Rb4K3F8 (C2/m) by r2SCAN => nearest neighbours (Rb–F) 2.62 Å, nearest neighbours (K–F) 2.70 Å
Sr6PdAu3 (P21/m) by r2SCAN => states at Fermi level with spin-orbit coupling 0.67 per eV per atom
Fe2OCl2 (Fddd) by r2SCAN+U => electron density of states mass 2.4 m_e, effective density of conduction states at 300 K 9.4e+19 per cm³, distance to the next conduction band of its spin 0.21 eV, hole mass 8.5 m_e, hole density of states mass 13 m_e, effective density of valence states at 300 K 1.2e+21 per cm³
CsMgFe2Cl8 (P-1) by r2SCAN+U+rVV10 => formation energy -1.54 eV/atom
Ba2Ag3Al4Ge (P-4m2) by r2SCAN => interband ε2 (0.5 eV) 95, interband ε2 (0.75 eV) 58, interband ε2 (1 eV) 27, interband ε2 (1.25 eV) 20, interband ε2 (1.5 eV) 18, interband ε2 (2 eV) 15
MoCr2 (Cmcm) by r2SCAN => nearest neighbours (Mo–Cr) 2.57 Å
InCr(BF4)F2 (P1) by r2SCAN+U => shear modulus 8.7 GPa, Young's modulus 21.9 GPa, Poisson ratio 0.26, density 3.28 g/cm³, hydrostatic bulk modulus 13.1 GPa, universal anisotropy index 3.2
La2IrCu3Sn4 (P-4m2), 193Ir Mössbauer spectrum by r2SCAN => isomer shift against Ir metal (Ir) -0.27 mm/s
TaV2Ru (F-43m) by r2SCAN => colour CIELAB (L*) 83, colour CIELAB (a*) 4, colour CIELAB (b*) 3, colour CIELAB (C*) 5
Au2In3Ga (P-4m2) by r2SCAN => states at the Fermi level per eV per atom of its element (Au 5d) 0.065, states at the Fermi level per eV per atom of its element (In 5s) 0.076, states at the Fermi level per eV per atom of its element (In 5p) 0.29, states at the Fermi level per eV per atom of its element (Ga 4s) 0.089, states at the Fermi level per eV per atom of its element (Ga 4p) 0.33
Rb2LiCrBr6 (P-3m1) by r2SCAN+U+rVV10 => theoretical band gap 2.12 eV
Ba2NdRuO6 (Fm-3m) by r2SCAN => mean spins with what they induce (Ru) 2.9 μB
KRaLaWO6 (F-43m) by r2SCAN => distance to the next valence band 0.00 eV
TaWMo (Fmm2) by r2SCAN => resistivity times mean free path along worst axis 10.0 ×10⁻¹⁶ Ω m²
K3Na3MnCl8 (R-3m) by HSE06 => theoretical band gap 5.28 eV
Ti2Ni3Zn (P4/mmm) by r2SCAN => mean interband ε2 from 800 to 2500 nm 35